Compound; Symmetry; System; Theory; Remark; Result
monoclinic K4Pd2S5O; Cm, No. 8; -; optPBE-vdW; -; mean atomic volume 22.1 A^3/atom
trigonal In4NSb3; P3m1, No. 156; -; HSE06; -; electronic DOS in a window of about ±0.2 eV centered on the Fermi energy 0.126 states/eV per atom
orthorhombic NbRuMo4; Cmm2, No. 35; -; PBEsol; -; "electronic DOS in a window of about ±0.2 eV centered on the Fermi energy 0.993 states/eV per atom; degree of spin polarisation around EF -1.81 %; largest on-site spin moment 0.147 μB"
Hg4ZnS4Se; R3m; -; mBEEF; -; mean atomic volume 25.6 A^3/atom
monoclinic PbHg2ZnSe4; Pm, No. 6; -; PBEsol+D3(BJ); doubtful: it includes the strain energy of another functional's geometry; formation energy per atom -0.21 eV per atom
tetragonal Ti2Ag4Ni2B; I4/mmm, No. 139; -; HISS; -; net spin moment 0.47 Bohr magnetons per atom
cubic NbNiCuAl; F-43m, No. 216; same cell size and shape as ZrNiCuAl; PBEsol; "doubtful: differences from other cells or methods may come from unequal k-meshes, smearings or other settings; without LO-TO splitting"; highest-frequency Γ mode without LO–TO splitting 254 cm⁻¹
cubic MgYCu4; F-43m, No. 216; same cell size and shape as MgYCo4; HSE12s; without LO-TO splitting; highest-frequency Γ mode without LO–TO splitting 206 cm⁻¹